DFT results

We ran r2SCAN on ErZrSbO5 (P21/c) and found that its E_form is -2.96 eV/atom. We ran r2SCAN on GeMo2N4 (R3m, no. 160) and found that its E_form is -0.29 eV/atom. We ran r2SCAN on Sc3Ge2 (P2_1/c, no. 14) and found that its E_form is -0.89 eV/atom. When WV7O16 (Cm, no. 8) is calculated with r2SCAN+U, the E_form is -2.45 eV/atom. We ran r2SCAN on MnSr2O3 (Pnma, no. 62) and found that its E_form is -2.58 eV/atom. When Mn2CuGa (Fm-3m) is calculated with r2SCAN, the E_form is -0.14 eV/atom. When V2P4S13 (P-1, no. 2) is calculated with r2SCAN+rVV10, the E_form is -0.52 eV/atom. We ran r2SCAN on V2Ba3O7 (I4/mmm, no. 139) and found that its E_form is -2.96 eV/atom. When Ga2Mg2O5 (C2/m, no. 12) is calculated with r2SCAN, the E_form is -2.50 eV/atom. We ran HSE06 on Rh3CrO6 (P2_1/c, no. 14) and found that its E_form is -1.25 eV/atom. When BeGaSiP3 (P222) is calculated with r2SCAN+rVV10, the E_form is -0.46 eV/atom. We ran r2SCAN+rVV10 on RuAlBiTe5 (Pmn2_1, no. 31) and found that its E_form is -0.35 eV/atom.